Ba$_2$AuInO$_4$ (space group P4/mmm, #123)
functional: r²SCAN
single-crystal elastic constant C11: 166 GPa
single-crystal elastic constant C12: 56.3 GPa
single-crystal elastic constant C13: 51.8 GPa
single-crystal elastic constant C33: 200 GPa
single-crystal elastic constant C44: 3.3 GPa
single-crystal elastic constant C66: 48.4 GPa